{"formula": "the gas-phase reaction Ru(C2H5)Cp(CO) + cyclo[NHSiH2NHSiH2] → RuH(cyclo[NSiH2NHSiH2])(C2H5)Cp(CO)", "case": "second reactant: a molecular model of a silazane ring of two Si; surface modeled: silicon nitride", "xc": "transition-state theory with Eckart tunneling on PBE0-D3(BJ)//ωB97X-D3(BJ)", "remark": "not checked against measurements; a structure keeps a stray imaginary mode", "common logarithm of the high-pressure limiting rate coefficient in cm³ molecule⁻¹ s⁻¹ at 100 °C": -25.0, "common logarithm of the high-pressure limiting rate coefficient in cm³ molecule⁻¹ s⁻¹ at 200 °C": -23.0, "common logarithm of the high-pressure limiting rate coefficient in cm³ molecule⁻¹ s⁻¹ at 300 °C": -21.6, "common logarithm of the high-pressure limiting rate coefficient in cm³ molecule⁻¹ s⁻¹ at 400 °C": -20.7}
{"formula": "reaction of BCl3 with HN(CH3)2 to form BCl2N(CH3)2 and HCl in the gas phase", "xc": "transition-state theory with Eckart tunneling on ωB97M-V//ωB97X-D3(BJ)", "remark": "this method missed its lab check on rates; overstated, as the saddle lies below the reactants", "common logarithm of the high-pressure limiting rate coefficient in cm³ molecule⁻¹ s⁻¹ at 100 °C": -13.8, "common logarithm of the high-pressure limiting rate coefficient in cm³ molecule⁻¹ s⁻¹ at 200 °C": -13.9, "common logarithm of the high-pressure limiting rate coefficient in cm³ molecule⁻¹ s⁻¹ at 300 °C": -14.0, "common logarithm of the high-pressure limiting rate coefficient in cm³ molecule⁻¹ s⁻¹ at 400 °C": -14.0}
{"formula": "gas-phase abstraction Ru(cymene)(tmm) + H → Ru(cyclo[C(CH(CH2)(CH3))CHCHC(CH3)CHCH])(tmm) + H2", "case": "cymene: p-cymene, tmm: trimethylenemethane", "xc": "transition-state theory with Eckart tunneling on PW6B95-D3(BJ)//ωB97X-D3(BJ)", "remark": "not checked against measurements", "common logarithm of the high-pressure limiting rate coefficient in cm³ molecule⁻¹ s⁻¹ at 100 °C": -15.0, "common logarithm of the high-pressure limiting rate coefficient in cm³ molecule⁻¹ s⁻¹ at 200 °C": -14.2, "common logarithm of the high-pressure limiting rate coefficient in cm³ molecule⁻¹ s⁻¹ at 300 °C": -13.6, "common logarithm of the high-pressure limiting rate coefficient in cm³ molecule⁻¹ s⁻¹ at 400 °C": -13.1}
{"formula": "the gas-phase ligand exchange NbI5 + SiH3N(CH3)2 → Nb(N(CH3)2)I4 + SiH3I", "xc": "transition-state theory with Eckart tunneling on PBE0-D3(BJ)//ωB97X-D3(BJ)", "remark": "not checked against measurements", "common logarithm of the high-pressure limiting rate coefficient in cm³ molecule⁻¹ s⁻¹ at 100 °C": -23.1, "common logarithm of the high-pressure limiting rate coefficient in cm³ molecule⁻¹ s⁻¹ at 200 °C": -21.7, "common logarithm of the high-pressure limiting rate coefficient in cm³ molecule⁻¹ s⁻¹ at 300 °C": -20.8, "common logarithm of the high-pressure limiting rate coefficient in cm³ molecule⁻¹ s⁻¹ at 400 °C": -20.2}
{"formula": "SiH3N(CH3)2 + Al(C2H5)3 → SiH2(CH2CH3)(N(CH3)2) + AlH(C2H5)2 (ligand exchange, gas phase)", "xc": "transition-state theory with Eckart tunneling on r2SCAN-D4//ωB97X-D3(BJ)", "remark": "not checked against measurements", "common logarithm of the high-pressure limiting rate coefficient in cm³ molecule⁻¹ s⁻¹ at 100 °C": -21.8, "common logarithm of the high-pressure limiting rate coefficient in cm³ molecule⁻¹ s⁻¹ at 200 °C": -20.8, "common logarithm of the high-pressure limiting rate coefficient in cm³ molecule⁻¹ s⁻¹ at 300 °C": -20.0, "common logarithm of the high-pressure limiting rate coefficient in cm³ molecule⁻¹ s⁻¹ at 400 °C": -19.5}
{"formula": "SiH3N(CH3)2 + Al(CH3)3 → SiH2(CH3)(N(CH3)2) + AlH(CH3)2 (ligand exchange, gas phase)", "xc": "transition-state theory with Eckart tunneling on PW6B95-D3(BJ)//ωB97X-D3(BJ)", "remark": "not checked against measurements", "common logarithm of the high-pressure limiting rate coefficient in cm³ molecule⁻¹ s⁻¹ at 100 °C": -22.5, "common logarithm of the high-pressure limiting rate coefficient in cm³ molecule⁻¹ s⁻¹ at 200 °C": -21.1, "common logarithm of the high-pressure limiting rate coefficient in cm³ molecule⁻¹ s⁻¹ at 300 °C": -20.2, "common logarithm of the high-pressure limiting rate coefficient in cm³ molecule⁻¹ s⁻¹ at 400 °C": -19.5}
{"formula": "the gas-phase ligand exchange MoCp(CO)2(NO) + AlCl3 → MoCl(CO)2(NO) + AlCpCl2", "xc": "transition-state theory with Eckart tunneling on ωB97M-V//ωB97X-D3(BJ)", "remark": "not checked against measurements; in ωB97M-V at 300 °C it's limited by the products' separation, so only an upper bound", "common logarithm of the high-pressure limiting rate coefficient in cm³ molecule⁻¹ s⁻¹ at 100 °C": -29.9, "common logarithm of the high-pressure limiting rate coefficient in cm³ molecule⁻¹ s⁻¹ at 200 °C": -25.3, "common logarithm of the high-pressure limiting rate coefficient in cm³ molecule⁻¹ s⁻¹ at 300 °C": -22.3, "common logarithm of the high-pressure limiting rate coefficient in cm³ molecule⁻¹ s⁻¹ at 400 °C": -20.1}
{"formula": "gas-phase silylation reaction MoCl5 + SiHCl3 → Mo(SiCl3)Cl4 + HCl", "xc": "transition-state theory with Eckart tunneling on ωB97M-V//ωB97X-D3(BJ)", "remark": "not checked against measurements", "common logarithm of the high-pressure limiting rate coefficient in cm³ molecule⁻¹ s⁻¹ at 100 °C": -30.9, "common logarithm of the high-pressure limiting rate coefficient in cm³ molecule⁻¹ s⁻¹ at 200 °C": -27.7, "common logarithm of the high-pressure limiting rate coefficient in cm³ molecule⁻¹ s⁻¹ at 300 °C": -25.6, "common logarithm of the high-pressure limiting rate coefficient in cm³ molecule⁻¹ s⁻¹ at 400 °C": -24.0}
{"formula": "gas-phase abstraction Ni(tmeda)Cl2 + OH → Ni(CH3N(CH3)CH2CHN(CH3)CH3)Cl2 + H2O", "case": "tmeda: tetramethylethylenediamine", "xc": "transition-state theory with Eckart tunneling on PW6B95-D3(BJ)//ωB97X-D3(BJ)", "remark": "not checked against measurements; spin-contaminated", "common logarithm of the high-pressure limiting rate coefficient in cm³ molecule⁻¹ s⁻¹ at 100 °C": -15.7, "common logarithm of the high-pressure limiting rate coefficient in cm³ molecule⁻¹ s⁻¹ at 200 °C": -15.3, "common logarithm of the high-pressure limiting rate coefficient in cm³ molecule⁻¹ s⁻¹ at 300 °C": -15.0, "common logarithm of the high-pressure limiting rate coefficient in cm³ molecule⁻¹ s⁻¹ at 400 °C": -14.8}
{"formula": "abstraction reaction AlCl3 + CH3 → AlCl2 + CH3Cl in the gas phase", "xc": "transition-state theory with Eckart tunneling on PW6B95-D3(BJ)//ωB97X-D3(BJ)", "common logarithm of the high-pressure limiting rate coefficient in cm³ molecule⁻¹ s⁻¹ at 100 °C": -27.7, "common logarithm of the high-pressure limiting rate coefficient in cm³ molecule⁻¹ s⁻¹ at 200 °C": -24.5, "common logarithm of the high-pressure limiting rate coefficient in cm³ molecule⁻¹ s⁻¹ at 300 °C": -22.4, "common logarithm of the high-pressure limiting rate coefficient in cm³ molecule⁻¹ s⁻¹ at 400 °C": -20.9}
{"formula": "gas-phase silylation reaction SiH3Cl + SiH4 → Si2H6 + HCl", "xc": "transition-state theory with Eckart tunneling on PBE0-D3(BJ)//ωB97X-D3(BJ)", "remark": "not checked against measurements", "common logarithm of the high-pressure limiting rate coefficient in cm³ molecule⁻¹ s⁻¹ at 100 °C": -42.7, "common logarithm of the high-pressure limiting rate coefficient in cm³ molecule⁻¹ s⁻¹ at 200 °C": -36.2, "common logarithm of the high-pressure limiting rate coefficient in cm³ molecule⁻¹ s⁻¹ at 300 °C": -32.0, "common logarithm of the high-pressure limiting rate coefficient in cm³ molecule⁻¹ s⁻¹ at 400 °C": -28.9}
{"formula": "vapor-phase ligand metathesis of MoF5 with BH3 giving MoHF4 and BH2F", "xc": "transition-state theory with Eckart tunneling on PW6B95-D3(BJ)//ωB97X-D3(BJ)", "remark": "not checked against measurements; in ωB97M-V at 300 °C it's limited by collisions, so only an upper bound; overstated, as the saddle lies below the reactants", "common logarithm of the high-pressure limiting rate coefficient in cm³ molecule⁻¹ s⁻¹ at 100 °C": -9.2, "common logarithm of the high-pressure limiting rate coefficient in cm³ molecule⁻¹ s⁻¹ at 200 °C": -9.2, "common logarithm of the high-pressure limiting rate coefficient in cm³ molecule⁻¹ s⁻¹ at 300 °C": -9.1, "common logarithm of the high-pressure limiting rate coefficient in cm³ molecule⁻¹ s⁻¹ at 400 °C": -9.1}